formula	space group	theory	average electron effective mass [m_e]
In3LaO6	R-3	r2SCAN	0.37
Mg2SrSb2	P-3m1	r2SCAN+rVV10	0.33